Computed values

We ran r2SCAN meta-GGA on an In atom (bonded to 5 O; 2.60 Å from the defect) at interstitial H (charge +1; as a hydroxyl; nearest metals In at 2.6 Å, In at 2.6 Å, Zn at 3.7 Å, Zn at 3.7 Å and Zn at 3.8 Å) in amorphous InGaZnO4 with a low mass density of 4.75 g cm⁻³ (remark: not checked against measurements; a learned potential made the glass; without the cell's charged background, about 0.2 eV higher per unit of positive charge; with the core hole its sign may differ) and found that its initial-state In 1s binding-energy shift (relative to its element's mean in the defect-free film) is -0.12 eV and its initial-state In 1s binding-energy shift (relative to the same atom without the defect) is -0.21 eV.